formula	symmetry	functional	result
Fe₃O₆Zn	P1	r2SCAN+U	cell volume per atom 10 Å3/atom
MnO₄Tc₂	Fd3̄m	r2SCAN+U	ρ 6.40 g cm⁻³; E_compound − E_competing phases 181 meV per atom; electronic DOS g(EF) 0.39 per eV per atom
RbOH·H2O	Cmc21	r2SCAN+rVV10	cell volume per atom 11 Å3/atom
MnAsO₄ (manganese(III) arsenate)	C2/c	r2SCAN+U+rVV10	ρ 4.63 g cm⁻³; E_compound − E_competing phases 22 meV per atom